1. Nb2CoAl3 [R-3m]: GGA-PBEsol lowest ω_opt(Γ) (< 0 if imaginary) 101.2 1/cm
2. Lu4FeMg3 [P4/mmm]: r2SCAN+rVV10 formation energy from the elements 0.01 eV/atom
3. HfMo2C2 [R-3m]: r²SCAN D(E) averaged from about 0.2 eV below to about 0.2 eV above EF 0.522 states/eV per atom
4. Cs2BaCdAs2 [C2]: GGA-PBEsol electron effective mass m* 0.17 m_e
5. In2Ga3Al3As8 [P3m1]: r²SCAN theoretical lowest direct bandgap 0.746 eV
6. La2Pd3CuGa4 [P-4m2], -0.8% strain applied along the [100] axis: r²SCAN (remark: doubtful) D(E) averaged from about 0.2 eV below to about 0.2 eV above EF 0.597 states/eV per atom, E_strained − E_unstrained 0.336 meV/atom
7. Zr2Pt7 [C2/m]: EAM (force field) bulk elastic modulus 184 GPa
8. K2OsBr6 [Fm-3m], +2% uniaxial strain along [111]: DFT-LDA D(E) averaged from about 0.2 eV below to about 0.2 eV above EF 0.601 states/eV per atom, spin polarisation near the Fermi level -83.94 %, largest on-site spin moment 1.370 μ_B
9. Zr2FeRh [Fm-3m]: GGA-PBEsol net spin moment 0.21 μB/atom
10. Pd3TaTeSe7 [Pm], +2.4% strain applied along the [001] axis: r2SCAN+SOC D(E) averaged from about 0.4 eV below to about 0.4 eV above EF 0.369 states/eV per atom
11. V4GaC2As [P-6m2]: r2SCAN-L average volume per atom 11.9 Å³/atom
12. Cu2As2SeS [Pc], on the lattice of Au2As2SeS: DFT-LDA D(E) averaged from about 0.4 eV below to about 0.4 eV above EF 0.280 states/eV per atom
13. Mg6NiGa2 [P-62m]: GGA-PBEsol single-crystal elastic constant C44 30.09 GPa, Voigt-Reuss-Hill Poisson ratio ν_VRH 0.268, polycrystalline longitudinal sound velocity 5.139 km/s, isotropic aggregate VS 2.892 km/s, θD from the mean sound velocity 361.9 K
14. Ca2ScAuS6 [Fm-3m]: BEEF-vdW D(E) averaged from about 0.2 eV below to about 0.2 eV above EF 0.627 states/eV per atom
15. Ta2Nb2MoP5 [P-6m2], ordering with P-6m2 symmetry, 7% of pairs unlike: PET-OMAD-S (machine-learned potential) energy per atom referenced to the P-6m2-ordered phase with 13% unlike pairs -1.948 meV/atom
16. CdZn4SeTe4 [Cm]: HSE06@PBE theoretical lowest direct bandgap 1.078 eV
17. Hf2CoPd3Ge3 [Amm2], constrained to the Ti2CoPd3Ge3 lattice: SOGGA net spin moment 0.12 μB/atom
18. Ti4CN [Cmmm]: optB88-vdW D(E) averaged from about 0.2 eV below to about 0.2 eV above EF 0.599 states/eV per atom
19. Ti3Au2In [P4/mmm]: HSE (remark: doubtful) average volume per atom 17.7 Å³/atom
20. HgCd3Se2Te2 [P3m1]: r²SCAN VRH shear modulus G 13.85 GPa, E_Hill 37.70 GPa, single-crystal elastic constant C11 64.92 GPa, single-crystal elastic constant C12 38.20 GPa, single-crystal elastic constant C13 31.43 GPa, single-crystal elastic constant C33 73.63 GPa
21. CdPbSeTe [P4/nmm]: HLE17 electron effective mass m* 0.31 m_e
22. InSH [Pm], -1% strain applied along the [001] axis: TPSSh theoretical bandgap energy 2.56 eV
23. Y2Sc3GaN6 [Pm]: GGA-PBEsol (remark: doubtful: the gap is so narrow that the bands may be inverted) hole effective mass (harmonic mean over directions) 0.366 m_e
24. Ag3PtGa3Ge2 [P-62m]: PET-MAD-S 1.6 (machine-learned potential) average volume per atom 17.5 Å³/atom